First-principles data

Au single atom + V_S(top) in free-standing 1T-HfS2 monolayer, at the site where it settles coming from above, 47 atoms per repeat unit of the sheet by HSE06+rVV10 on r2SCAN+rVV10 geometries (remark: the spin state depends on the k-mesh) => highest filled level relative to the vacuum (on the atom's side) -5.06 eV, lowest empty level relative to the vacuum (on the atom's side) -4.75 eV
one V atom on a free-standing trigonal-prismatic (1H) MoS2 monolayer lacking one S atom in the upper face and the S atom directly beneath it, adatom binding site, substrate supercell of 79 atoms by HSE06+rVV10 on r2SCAN+rVV10 geometries => highest filled level relative to the vacuum (on the atom's side) -5.76 eV, lowest empty level relative to the vacuum (on the atom's side) -4.27 eV
one iron atom on an unsupported, defect-free monolayer of 1H-WSe2, adatom binding site, substrate supercell of 81 atoms by HSE06+rVV10 on r2SCAN+rVV10 geometries => highest filled level relative to the vacuum (on the atom's side) -4.58 eV, lowest empty level relative to the vacuum (on the atom's side) -3.34 eV
free-standing pristine monolayer h-BN, at 4% biaxial tension by HSE06+rVV10 on r2SCAN+rVV10 geometries => highest filled level relative to the vacuum -6.73 eV, lowest empty level relative to the vacuum -1.07 eV
one In atom on free-standing monolayer h-BN with a single B vacancy whose 3 rim atoms are replaced by O, adatom binding site, substrate supercell of 71 atoms by HSE06+rVV10 on r2SCAN+rVV10 geometries => highest filled level relative to the vacuum (on the atom's side) -2.86 eV, lowest empty level relative to the vacuum (on the atom's side) -1.90 eV
free-standing monolayer 1H-MoS2 at 4% biaxial tension with two S vacancies, one in each face and as close as possible, plus one adsorbed Ni atom, adatom binding site, substrate supercell of 79 atoms by HSE06+rVV10 on r2SCAN+rVV10 geometries => highest filled level relative to the vacuum (on the atom's side) -6.00 eV, lowest empty level relative to the vacuum (on the atom's side) -4.90 eV
single Sn atom on freestanding pristine monolayer 1T-HfS2, adatom binding site, substrate supercell of 48 atoms by r2SCAN+rVV10 (remark: the spin state depends on the k-mesh) => highest filled level relative to the vacuum (on the atom's side) -4.65 eV, lowest empty level relative to the vacuum (on the atom's side) -4.56 eV
one Bi atom on a free-standing octahedral (1T) ZrS2 monolayer missing one S atom from the upper face and a nearest S atom from the lower face, adatom binding site, substrate supercell of 46 atoms by r2SCAN+rVV10 (remark: the spin state depends on the k-mesh) => highest filled level relative to the vacuum (on the atom's side) -5.31 eV, lowest empty level relative to the vacuum (on the atom's side) -5.15 eV
one Pd atom on free-standing monolayer 1H-MoS2 with one S vacancy in the upper face, at 2% biaxial tension, where it lands from above, in a periodic sheet of 80 atoms by r2SCAN+rVV10 => highest filled level relative to the vacuum (on the atom's side) -5.86 eV, lowest empty level relative to the vacuum (on the atom's side) -4.68 eV
Cr single atom + V_Te(top) + V_Te(bottom), same column, in free-standing 1H-MoTe2 monolayer, adatom binding site, substrate supercell of 61 atoms by r2SCAN+rVV10 => highest filled level relative to the vacuum (on the atom's side) -4.60 eV, lowest empty level relative to the vacuum (on the atom's side) -3.92 eV
single Bi atom on freestanding pristine monolayer 1T-PtS2, adatom binding site, substrate supercell of 48 atoms by r2SCAN+rVV10 => highest filled level relative to the vacuum (on the atom's side) -5.40 eV, lowest empty level relative to the vacuum (on the atom's side) -4.75 eV
single K atom on free-standing monolayer 1H-WSe2 with a V_WSe6 vacancy complex (one W and its six Se neighbours missing), adatom binding site, substrate supercell of 74 atoms by r2SCAN+rVV10 => highest filled level relative to the vacuum (on the atom's side) -4.92 eV, lowest empty level relative to the vacuum (on the atom's side) -4.73 eV